Computed values

trigonal WHfSrO6 (P-31c, no. 163)
functional: r2SCAN shifted to the HSE06 gap
n(0): 1.98
ε_inf: 3.92
index of refraction n for 589 nm light: 2.03
long-wavelength Δn: 0.100
optical anisotropy Δn (589 nm): 0.109
Vd: 30

tetragonal HgRb2CsH5 (I4/mcm, no. 140)
functional: r2SCAN shifted to the HSE06 gap
n(0): 1.77
ε_inf: 3.15
index of refraction n for 589 nm light: 1.83
long-wavelength Δn: 0.031
optical anisotropy Δn (589 nm): 0.034
Vd: 20